DFT results

crystal; symmetry; method; Vzz at the Fe nucleus [×10²¹ V/m²]; electric field gradient asymmetry η at the iron nucleus
FeSn3(PO4)6; R3; r2SCAN+U; 1.37; 0.00